Calculated properties

crystal  space group  case  functional  remark  result
gaseous Ta(SiMe3)Cl4  -  name: tetrachloro(trimethylsilyl)tantalum  G0W0@ωB97X-D3(BJ)//ωB97X-D3(BJ)  not checked against measurements  E_B of occupied level 7 (numbered from the HOMO, degenerate levels grouped) 12.7 eV; E_B of occupied level 8 (numbered from the HOMO, degenerate levels grouped) 12.9 eV; E_B of occupied level 9 (numbered from the HOMO, degenerate levels grouped) 13.4 eV; E_B of occupied level 10 (numbered from the HOMO, degenerate levels grouped) 13.7 eV; E_B of occupied level 11 (numbered from the HOMO, degenerate levels grouped) 13.7 eV; E_B of occupied level 12 (numbered from the HOMO, degenerate levels grouped) 14.0 eV
monoclinic HfO2  P21/c  Ca on Hf's site next to interstitial Cu, charge 0, spin 1/2, about C1 symmetry  PBEsol on HSE06 geometries  -  total spin population on the Ca atoms 0.00 electrons; total spin population on the Cu atoms 0.52 electrons; total spin population on the Hf atoms 0.01 electrons; total spin population on the O atoms 0.47 electrons
cubic yttrium(III) oxide  -  complex of a germanium-for-yttrium substitution and a silicon-for-yttrium substitution (GeY–SiY), charge 0, on the Y site with 6 O at 2.25 to 2.33 Å and the Y site with 6 O at 2.28 Å, atom: Si with 4 O at 1.65 to 1.69 Å, part of the defect  PBEsol ΔSCF on r2SCAN geometries  such values missed their lab check; the frozen core may make Si's shifts 10 to 20% too large  Si 2p XPS chemical shift vs. Si on the Y site (q = +1) -0.42 eV
an SnS-type monolayer of GeS  -  at +1% biaxial strain, in a form that is relaxed from a start with the two planes slid opposite ways, and the metals close together between the chalcogens, on the polar form's lattice  PBEsol  not checked against measurements  total energy minus that of the polar form 73.83 meV per 4-atom cell
gas-phase ligand-exchange reaction TaH3Br2 + AlH3 → TaH4Br + AlH2Br  -  -  ωB97X-D3(BJ)  -  r(Ta–H) for the bond formed in the first product 1.76 Å; Mayer bond order of the new Ta-H bond in the first product 0.97; net atomic charge of Ta in the first product by Hirshfeld partitioning 0.56 e; newly formed Al–Br bond distance in product 2 2.25 Å; Al–Br Mayer bond order in the second product (new bond) 1.18; Hirshfeld partial charge q(Al) in the second product 0.49 e
reaction NiCp2* → Ni(cyclo[CCHCHCHCH])(Cp)* + H* on Ni/Si-terminated NiSi(111) precovered with 5.2 CH3 per nm²  -  1.54 nm² cell  optB88-vdW//rev-vdW-DF2  the same calculation in rev-vdW-DF2 missed its lab check on clean surfaces' barriers; the barrier may be too high, as the path starts above the reactants' lowest state; the layer rearranges into a higher form than its reference, and a lower one may exist  energy barrier for the surface reaction from the adsorbed initial state 1.39 eV; transition-state level on the energy profile, with the gas-phase reactant as zero 0.82 eV; change in apparent activation energy relative to the clean surface, both measured from the gas phase 1.74 eV
one additional Br atom incorporated in an amorphous WSi2 matrix  -  in one cell, at the most stable site, with nearby atoms W 2.50, W 2.57, Si 2.77 Å away, without zero-point energy  r²SCAN  not checked against measurements; the glass itself settled at a site, which makes this unsure; a site's energy may be too low, if the glass itself settled; a most stable site has a host atom moved to another place, and a lower one may have been missed; a learned potential made the glass  solution energy per atom at the most stable site relative to Br2 gas 1.83 eV
β-Si3N4(0001) surface with 6.0 NH2 and 6.0 NH groups per nm²  -  O atom (in C6H14O3V; bonded to C and V; accepting an H bond from N; one of 2 alike) of the adsorbed product of the step N-H* + VO(OiPr)3 → N-VO(OiPr)2* + iPrOH, coverage 0.67 per nm²  PBEsol ΔSCF on r2SCAN+rVV10 geometries  its lab check passed, but had no case like this; the product may have lower forms  O 1s core-level binding energy (CLBE, from the surface's pre-adsorption vacuum level, aligned to one measured peak) 535.64 eV